A surface N atom (bonded to 2 H and Si, and to Hf of the adsorbate; 0.1 Å above the adsorbate-free surface's top heavy atom) beside the adsorbed product of the step Hf-N-H* + AlMe3 → Hf-N-AlMe2* + CH4 (earlier: HfCl4 binds at N-H and loses Cl as HCl, then NH3 replaces the grafted group's Cl with NH2, releasing HCl (three times)) on β-Si3N4(0001) with 6.0 NH2 and 6.0 NH per nm² (coverage 0.67 per nm²) was studied in r2SCAN+rVV10 (remark: the product may have lower forms), where its nitrogen–hydrogen bond length equals 1.02 Å, its nitrogen–silicon bond length equals 1.78 Å and its interatomic distance of the N-Hf bond (substrate to adsorbate) equals 2.45 Å.
An N atom (in C6H19HfN4; bonded to 2 H and N, and to Si of the surface) of the adsorbed product of the step O-Hf(NEtMe)3* + N2H4 → O-Hf(NEtMe)2(NHNH2)* + HNEtMe (earlier: Hf(NEtMe)4 binds at O-H and loses NEtMe as HNEtMe) on α-cristobalite SiO2(101) with 4.9 single silanols per nm² (coverage 0.61 per nm²) was studied in r2SCAN+rVV10 (remark: the product may have lower forms), where its nitrogen–hydrogen bond length equals 1.02 Å, its bond length d(N-N) equals 1.44 Å, its r(N_ads–Si_surf) equals 2.10 Å and its perpendicular height above the outermost heavy atom of the adsorbate-free substrate equals 0.5 Å.